First-principles data

Al6C3N2 (space group R-3m) | r²SCAN | interband onset: 2.90 eV | sunlight absorbed by an opaque piece: 80 % | daylight through a 10 nm film: 85 % | width of hyperbolic range: 0.00 eV | mean interband ε2 from 800 to 2500 nm: 0.16
Mg₂Ir₃Zn (space group P6₃/mmc) | r²SCAN | plasma frequency: 2.65 eV | rms Fermi velocity: 2.65 ×10⁵ m/s | resistivity times mean free path: 20.5 ×10⁻¹⁶ Ω m² | lowest plasma frequency: 1.65 eV | highest plasma frequency: 3.03 eV | resistivity times mean free path along best axis: 16.2 ×10⁻¹⁶ Ω m²